| formula | symmetry | experimental value | theory | atomisation energy per atom calculated with AFQMC [eV/atom] | correlation share of E_coh [%] |
|---|---|---|---|---|---|
| tetragonal Sr2HCl2F | P4/nmm, no. 129 | - | AFQMC on cohesion (with the RPA's size correction) | 4.246 | 23 |
| chalcopyrite CuGaTe2 | I-42d, no. 122 | cohesive energy = 3.239 eV per atom (heat of atomization) | AFQMC on cohesion (with the RPA's size correction) | 3.206 | 52 |
| CaPo | Fm-3m | - | AFQMC on cohesion (with the RPA's size correction) | 3.772 | 33 |
| monoclinic CaMgF4 | C2/c, no. 15 | - | AFQMC on cohesion (with the RPA's size correction) | 5.154 | 23 |
| CsBaF3 | R3c | - | AFQMC on cohesion (with the RPA's size correction) | 4.645 | 28 |
| orthorhombic BaMg2O3 | Cmc21, no. 36 | - | AFQMC on cohesion (with the RPA's size correction) | 5.069 | 33 |
| rhombohedral InGaAsP | R3m, no. 160 | - | AFQMC on cohesion (with the RPA's size correction) | 3.35 | 49 |
| monoclinic BaW2O6 | C2/m, no. 12 | - | AFQMC on cohesion (with the RPA's size correction) | 6.475 | 47 |
| Sc4C3 | I-43d | - | AFQMC on cohesion (with the RPA's size correction) | 6.06 | 40 |
| cubic CsVN2 | Fd-3m, no. 227 | - | AFQMC on cohesion (with the RPA's size correction) | 4.66 | 78 |
| BaAs2P | C2/m | - | AFQMC on cohesion (with the RPA's size correction) | 3.58 | 54.7 |
| LiGaSnSe4 | I-4 | - | AFQMC on cohesion (with the RPA's size correction) | 3.41 | 42.8 |
| trigonal Sr2Bi2Se5 | P-3m1, no. 164 | - | AFQMC on cohesion (with the RPA's size correction) | 3.634 | 49 |
| tetragonal SnO2 | I-42d, no. 122 | SnO2 (P42/mnm): cohesive energy = 1381.1 kJ/mol (standard enthalpy of atomisation at 298 K) | AFQMC on cohesion (with the RPA's size correction) | 4.471 | 47 |
| GeAs | R3m | - | AFQMC on cohesion (with the RPA's size correction) | 3.524 | 56 |
| cubic ZnSc2O4 | Fd-3m, no. 227 | - | AFQMC on cohesion (with the RPA's size correction) | 6.131 | 32 |